Formula, Space group, System, Theory, BEEF-vdW chlorine adsorption energy E_ads [eV]
Mg7In4, P-6m2, (10-10) surface, "BEEF-vdW, on RPBE's structures", -2.15
tetragonal Ti2CN(001) slab, P4/mmm, -, "BEEF-vdW, on RPBE's structures", -1.21